Computed values

K$_3$Sc$_3$Se$_2$STe$_3$ (Cm) / DFT (LDA) / ΔE$_f$ -1.51 eV per atom
Cs$_2$CuAuO$_4$ (Amm2) / MACE-MPA-0+D3(BJ) (machine-learned potential) (remark: doubtful: it relaxed to a cell whose proportions differ from the given one's by over 8%) / ΔE$_f$ -1.02 eV per atom
Cs$_2$Sn$_2$Te$_5$S (P1) / DFT (r2SCAN) / ΔE$_f$ -0.63 eV per atom
Ag$_2$HgSnSe$_4$ (I-42m) / BEEF-vdW / ΔE$_f$ -0.21 eV per atom
Cs$_6$AgAu$_3$I$_2$ (I4mm) / DFT-PBEsol / ΔE$_f$ -0.61 eV per atom
Ca2CdSO6 (R-3, #148) / r2SCAN+D3(BJ)-ATM / ΔE$_f$ -2.03 eV per atom
TaWSi$_2$As$_2$ (P4mm) / DFT (r2SCAN) / ΔE$_f$ -0.31 eV per atom
FeCuS (P4/nmm) / MS-B86bl / ΔE$_f$ 0.07 eV per atom
In$_2$S$_2$Se (I4$_1$md) / DFT (r2SCAN) / ΔE$_f$ -0.71 eV per atom
half-Heusler HfPtGe (F-43m) / rSCAN / ΔE$_f$ -1.05 eV per atom
K$_2$Ti$_2$O$_5$ (C2/m) / hybrid DFT (HSE06) (remark: doubtful: it includes the strain energy of another functional's geometry) / ΔE$_f$ -2.79 eV per atom
KAlSe$_2$O$_8$ (C2/m) / r2SCAN+D3(BJ) (remark: doubtful: it includes the strain energy of another functional's geometry) / ΔE$_f$ -1.53 eV per atom
Ca$_2$SrI$_6$ (P-62m) / r2SCAN+SOC / ΔE$_f$ -1.89 eV per atom
FrAgF5 (C2/m) / DFT-PBEsol / ΔE$_f$ -1.53 eV per atom
MgCdHg$_2$S$_4$ (Cm) / DFT (LDA) / ΔE$_f$ -0.66 eV per atom
CaScCu$_2$Ge$_2$ (P-3m1) / DFT-PBEsol / ΔE$_f$ -0.61 eV per atom
Cs$_3$RbBr$_4$ (Cmmm) / SCAN (remark: doubtful: it includes the strain energy of another functional's geometry) / ΔE$_f$ -2.09 eV per atom
SrCo$_2$GeP (I4mm) / DFT-PBEsol / ΔE$_f$ -0.69 eV per atom
Zr$_2$NbN$_3$ (P-3m1) / hybrid DFT (HSE06) (remark: doubtful: it includes the strain energy of another functional's geometry) / ΔE$_f$ -1.58 eV per atom
ScRh$_3$B$_2$ (P6/mmm) / PET-OMAD-S (machine-learned potential) / ΔE$_f$ -0.70 eV per atom
Ga4SeSTe4 (P1) / vdW-DF-cx / ΔE$_f$ -0.41 eV per atom
Cu5Ge (C2/m) / BEEF-vdW / ΔE$_f$ 0.01 eV per atom
Ti$_3$Zn$_2$Ga (P-3m1) / DFT (r2SCAN) / ΔE$_f$ -0.32 eV per atom
Be$_2$CdZn$_2$S$_5$ (R3m) / DFT (r2SCAN) / ΔE$_f$ -0.97 eV per atom
MgVN$_2$ (R-3m) / r2SCAN+D3(BJ)-ATM / ΔE$_f$ -1.20 eV per atom
RbGaGeCl$_6$ (P312) / DFT-PBEsol / ΔE$_f$ -1.25 eV per atom
KNaTeBr$_4$Cl$_2$ (C2) / AM05 (remark: doubtful: it includes the strain energy of another functional's geometry) / ΔE$_f$ -1.07 eV per atom
Mg$_2$Cd$_3$O$_5$ (Imm2) / hybrid DFT (HSE06) / ΔE$_f$ -1.66 eV per atom
NiCo$_2$In$_3$ (P4/mmm) / DFT-PBEsol / ΔE$_f$ 0.03 eV per atom
TiMo$_5$Sb$_2$ (P-4m2) / DFT (r2SCAN) / ΔE$_f$ -0.10 eV per atom
Rb2K2BeP2 (R-3m) / DFT (LDA) / ΔE$_f$ -0.39 eV per atom
Sc$_2$NaCuO$_4$ (R-3m), SL with (m, n) = (2, 2) / DFT (r2SCAN) / ΔE$_f$ -2.74 eV per atom